C<sub>2</sub>H<sub>4</sub> adsorbed on the Ru(0001) surface precovered with 9.8 × 10^14 CH/cm², 1.02 nm² cell; rev-vdW-DF2; Bader charge on the adsorbate (net): -0.22 e; adsorption-induced work function shift Δφ: -0.31 eV; harmonic ν<sub>max</sub> of the adsorbate: 3071 1/cm
the gas-phase dissociative electron attachment e⁻ + SnH2 → SnH⁻ + H; PBE0-D3(BJ)//ωB97X-D3(BJ) (remark: not checked against measurements); thermochemical reaction threshold ΔE(0 K): 1.28 eV